DD-PBE0 on HSE06 geometries predicts that Al incorporated on the Si sublattice next to Y incorporated on the Zr sublattice in zircon (ZrSiO4) (charge -1, spin 1/2, about Cs symmetry, nucleus: Zr with 8 O at 2.11 to 2.28 Å, 2.28 Å from the atom with the most spin) has a C_Q(⁹¹Zr) of -16.8 MHz and an integrated spin magnetization in the atom's Voronoi volume of -0.012 electrons. DD-PBE0 on HSE06 geometries predicts that F on O's site next to Y on Zr's site in HfZrO4 in Pc (polar orthorhombic phase, Hf and Zr in alternate (001) planes, charge +1, spin 1/2, on the O site with 1 Hf and 2 Zr at a mean 2.11 Å, about C1 symmetry, nucleus: Zr with 7 O at 1.99 to 2.27 Å, 3.11 Å from the atom with the most spin) (remark: a lower, rearranged state exists) has a C_Q(⁹¹Zr) of 25.0 MHz and an integrated spin magnetization in the atom's Voronoi volume of -0.006 electrons. DD-PBE0 on HSE06 geometries predicts that F on O's site next to interstitial F in monoclinic ZrO2 in P21/c (charge -1, spin 1/2, on the O site with 3 Zr at a mean 2.09 Å, about C1 symmetry, nucleus: Zr with 6 O at 2.13 to 2.30 Å and 2 F at 2.31 to 2.52 Å, with the most spin) (remark: not checked against measurements) has a C_Q(⁹¹Zr) of 43.2 MHz.